Calculated properties

## wolframite-type magnesium tungsten oxide, temperature: 300, grain: 20, mass of: Mg, mass: 114.8
Boltzmann equation in r2SCAN, with Mg's mass set to 114.8 results
mean lattice thermal conductivity at 300 K by the Boltzmann equation in r2SCAN, with one element's mass changed: 7.24 W/(m K)
lattice thermal conductivity in its best direction at 300 K by the Boltzmann equation in r2SCAN, with one element's mass changed: 10.31 W/(m K)
lattice thermal conductivity in its worst direction at 300 K by the Boltzmann equation in r2SCAN, with one element's mass changed: 4.81 W/(m K)
ratio of the best direction's lattice thermal conductivity to the worst's at 300 K by the Boltzmann equation in r2SCAN, with one element's mass changed: 2.14
mean lattice thermal conductivity with one isotope of each element at 300 K by the Boltzmann equation in r2SCAN, with one element's mass changed: 7.39 W/(m K)
mean width of the phonons, as a share of their frequency, at 300 K by the Boltzmann equation in r2SCAN, with one element's mass changed: 1.60 %

## half-Heusler ScPtSb, temperature: 300, mass of: Sc, mass: 12.0
Boltzmann equation in r2SCAN, with Sc's mass set to 12 results
mean lattice thermal conductivity at 300 K by the Boltzmann equation in r2SCAN, with one element's mass changed: 15.12 W/(m K)
lattice thermal conductivity in its best direction at 300 K by the Boltzmann equation in r2SCAN, with one element's mass changed: 15.12 W/(m K)
lattice thermal conductivity in its worst direction at 300 K by the Boltzmann equation in r2SCAN, with one element's mass changed: 15.12 W/(m K)
ratio of the best direction's lattice thermal conductivity to the worst's at 300 K by the Boltzmann equation in r2SCAN, with one element's mass changed: 1.00
mean lattice thermal conductivity with one isotope of each element at 300 K by the Boltzmann equation in r2SCAN, with one element's mass changed: 15.32 W/(m K)
mean width of the phonons, as a share of their frequency, at 300 K by the Boltzmann equation in r2SCAN, with one element's mass changed: 0.36 %

## Ca2Sn3O8 in #12, temperature: 300, mass of: Ca, mass: 87.6
Boltzmann equation in r2SCAN, with Ca's mass set to 87.6 results
mean lattice thermal conductivity at 300 K by the Boltzmann equation in r2SCAN, with one element's mass changed: 9.81 W/(m K)
lattice thermal conductivity in its best direction at 300 K by the Boltzmann equation in r2SCAN, with one element's mass changed: 11.76 W/(m K)
lattice thermal conductivity in its worst direction at 300 K by the Boltzmann equation in r2SCAN, with one element's mass changed: 7.10 W/(m K)
ratio of the best direction's lattice thermal conductivity to the worst's at 300 K by the Boltzmann equation in r2SCAN, with one element's mass changed: 1.66
mean lattice thermal conductivity with one isotope of each element at 300 K by the Boltzmann equation in r2SCAN, with one element's mass changed: 9.97 W/(m K)
mean width of the phonons, as a share of their frequency, at 300 K by the Boltzmann equation in r2SCAN, with one element's mass changed: 1.32 %

## CaTi(BO3)2 in #148, temperature: 300, mass of: Ca, mass: 137.3
Boltzmann equation in r2SCAN, with Ca's mass set to 137.3 results
mean lattice thermal conductivity at 300 K by the Boltzmann equation in r2SCAN, with one element's mass changed: 7.03 W/(m K)
lattice thermal conductivity in its best direction at 300 K by the Boltzmann equation in r2SCAN, with one element's mass changed: 7.93 W/(m K)
lattice thermal conductivity in its worst direction at 300 K by the Boltzmann equation in r2SCAN, with one element's mass changed: 5.24 W/(m K)
ratio of the best direction's lattice thermal conductivity to the worst's at 300 K by the Boltzmann equation in r2SCAN, with one element's mass changed: 1.51
mean lattice thermal conductivity with one isotope of each element at 300 K by the Boltzmann equation in r2SCAN, with one element's mass changed: 7.17 W/(m K)
mean width of the phonons, as a share of their frequency, at 300 K by the Boltzmann equation in r2SCAN, with one element's mass changed: 1.67 %

## Ac2S3 in R-3c, temperature: 300, mass of: Ac, mass: 114.8
Boltzmann equation in r2SCAN, with Ac's mass set to 114.8 results
mean lattice thermal conductivity at 300 K by the Boltzmann equation in r2SCAN, with one element's mass changed: 3.82 W/(m K)
lattice thermal conductivity in its best direction at 300 K by the Boltzmann equation in r2SCAN, with one element's mass changed: 3.97 W/(m K)
lattice thermal conductivity in its worst direction at 300 K by the Boltzmann equation in r2SCAN, with one element's mass changed: 3.52 W/(m K)
ratio of the best direction's lattice thermal conductivity to the worst's at 300 K by the Boltzmann equation in r2SCAN, with one element's mass changed: 1.13
mean lattice thermal conductivity with one isotope of each element at 300 K by the Boltzmann equation in r2SCAN, with one element's mass changed: 3.83 W/(m K)
mean width of the phonons, as a share of their frequency, at 300 K by the Boltzmann equation in r2SCAN, with one element's mass changed: 1.80 %

## PtSe in #131, temperature: 300, mass of: Se, mass: 32.1
Boltzmann equation in r2SCAN, with Se's mass set to 32.1 results
mean lattice thermal conductivity at 300 K by the Boltzmann equation in r2SCAN, with one element's mass changed: 51.14 W/(m K)
lattice thermal conductivity in its best direction at 300 K by the Boltzmann equation in r2SCAN, with one element's mass changed: 52.42 W/(m K)
lattice thermal conductivity in its worst direction at 300 K by the Boltzmann equation in r2SCAN, with one element's mass changed: 48.57 W/(m K)
ratio of the best direction's lattice thermal conductivity to the worst's at 300 K by the Boltzmann equation in r2SCAN, with one element's mass changed: 1.08
mean lattice thermal conductivity with one isotope of each element at 300 K by the Boltzmann equation in r2SCAN, with one element's mass changed: 53.45 W/(m K)
mean width of the phonons, as a share of their frequency, at 300 K by the Boltzmann equation in r2SCAN, with one element's mass changed: 0.25 %

## ordered Hg0.5Zn0.5Te0.5Se0.5 in #160, temperature: 300, mass of: Hg, mass: 112.4
Boltzmann equation in r2SCAN+rVV10, with Hg's mass set to 112.4 results
mean lattice thermal conductivity at 300 K by the Boltzmann equation in r2SCAN, with one element's mass changed: 1.68 W/(m K)
lattice thermal conductivity in its best direction at 300 K by the Boltzmann equation in r2SCAN, with one element's mass changed: 1.86 W/(m K)
lattice thermal conductivity in its worst direction at 300 K by the Boltzmann equation in r2SCAN, with one element's mass changed: 1.34 W/(m K)
ratio of the best direction's lattice thermal conductivity to the worst's at 300 K by the Boltzmann equation in r2SCAN, with one element's mass changed: 1.39
mean lattice thermal conductivity with one isotope of each element at 300 K by the Boltzmann equation in r2SCAN, with one element's mass changed: 1.69 W/(m K)
mean width of the phonons, as a share of their frequency, at 300 K by the Boltzmann equation in r2SCAN, with one element's mass changed: 6.21 %

## ordered Mg0.2Zn0.8Te in #119, temperature: 300, mass of: Mg, mass: 65.4
Boltzmann equation in r2SCAN+rVV10, with Mg's mass set to 65.4 results
mean lattice thermal conductivity at 300 K by the Boltzmann equation in r2SCAN, with one element's mass changed: 11.32 W/(m K)
lattice thermal conductivity in its best direction at 300 K by the Boltzmann equation in r2SCAN, with one element's mass changed: 12.86 W/(m K)
lattice thermal conductivity in its worst direction at 300 K by the Boltzmann equation in r2SCAN, with one element's mass changed: 8.22 W/(m K)
ratio of the best direction's lattice thermal conductivity to the worst's at 300 K by the Boltzmann equation in r2SCAN, with one element's mass changed: 1.56
mean lattice thermal conductivity with one isotope of each element at 300 K by the Boltzmann equation in r2SCAN, with one element's mass changed: 11.65 W/(m K)
mean width of the phonons, as a share of their frequency, at 300 K by the Boltzmann equation in r2SCAN, with one element's mass changed: 1.08 %

## CdInPS in R3m, temperature: 300, mass of: Cd, mass: 65.4
Boltzmann equation in r2SCAN, with Cd's mass set to 65.4 results
mean lattice thermal conductivity at 300 K by the Boltzmann equation in r2SCAN, with one element's mass changed: 24.85 W/(m K)
lattice thermal conductivity in its best direction at 300 K by the Boltzmann equation in r2SCAN, with one element's mass changed: 25.70 W/(m K)
lattice thermal conductivity in its worst direction at 300 K by the Boltzmann equation in r2SCAN, with one element's mass changed: 23.13 W/(m K)
ratio of the best direction's lattice thermal conductivity to the worst's at 300 K by the Boltzmann equation in r2SCAN, with one element's mass changed: 1.11
mean lattice thermal conductivity with one isotope of each element at 300 K by the Boltzmann equation in r2SCAN, with one element's mass changed: 25.36 W/(m K)
mean width of the phonons, as a share of their frequency, at 300 K by the Boltzmann equation in r2SCAN, with one element's mass changed: 1.19 %

## BiIrS in P213, temperature: 300, mass of: S, mass: 79.0
Boltzmann equation in r2SCAN, with S's mass set to 79 results
mean lattice thermal conductivity at 300 K by the Boltzmann equation in r2SCAN, with one element's mass changed: 9.47 W/(m K)
lattice thermal conductivity in its best direction at 300 K by the Boltzmann equation in r2SCAN, with one element's mass changed: 9.47 W/(m K)
lattice thermal conductivity in its worst direction at 300 K by the Boltzmann equation in r2SCAN, with one element's mass changed: 9.47 W/(m K)
ratio of the best direction's lattice thermal conductivity to the worst's at 300 K by the Boltzmann equation in r2SCAN, with one element's mass changed: 1.00
mean lattice thermal conductivity with one isotope of each element at 300 K by the Boltzmann equation in r2SCAN, with one element's mass changed: 9.51 W/(m K)
mean width of the phonons, as a share of their frequency, at 300 K by the Boltzmann equation in r2SCAN, with one element's mass changed: 0.43 %

## hexagonal delafossite YCuO2, temperature: 300, mass of: Cu, mass: 197.0
Boltzmann equation in r2SCAN, with Cu's mass set to 197 results
mean lattice thermal conductivity at 300 K by the Boltzmann equation in r2SCAN, with one element's mass changed: 17.00 W/(m K)
lattice thermal conductivity in its best direction at 300 K by the Boltzmann equation in r2SCAN, with one element's mass changed: 21.62 W/(m K)
lattice thermal conductivity in its worst direction at 300 K by the Boltzmann equation in r2SCAN, with one element's mass changed: 14.69 W/(m K)
ratio of the best direction's lattice thermal conductivity to the worst's at 300 K by the Boltzmann equation in r2SCAN, with one element's mass changed: 1.47
mean lattice thermal conductivity with one isotope of each element at 300 K by the Boltzmann equation in r2SCAN, with one element's mass changed: 17.74 W/(m K)
mean width of the phonons, as a share of their frequency, at 300 K by the Boltzmann equation in r2SCAN, with one element's mass changed: 1.47 %

## AgMg2AlTe4 in I-42m, temperature: 300, mass of: Al, mass: 107.9
Boltzmann equation in r2SCAN+rVV10, with Al's mass set to 107.9 results
mean lattice thermal conductivity at 300 K by the Boltzmann equation in r2SCAN, with one element's mass changed: 2.66 W/(m K)
lattice thermal conductivity in its best direction at 300 K by the Boltzmann equation in r2SCAN, with one element's mass changed: 2.69 W/(m K)
lattice thermal conductivity in its worst direction at 300 K by the Boltzmann equation in r2SCAN, with one element's mass changed: 2.59 W/(m K)
ratio of the best direction's lattice thermal conductivity to the worst's at 300 K by the Boltzmann equation in r2SCAN, with one element's mass changed: 1.04
mean lattice thermal conductivity with one isotope of each element at 300 K by the Boltzmann equation in r2SCAN, with one element's mass changed: 2.69 W/(m K)
mean width of the phonons, as a share of their frequency, at 300 K by the Boltzmann equation in r2SCAN, with one element's mass changed: 1.53 %